We ran r²SCAN+rVV10 on RbBeTiSe3 (space group P21/m) and found that its states at the Fermi level per eV per atom of its element (Ti 3d) is 0.82 and its states at the Fermi level per eV per atom of its element (Se 4p) is 0.044.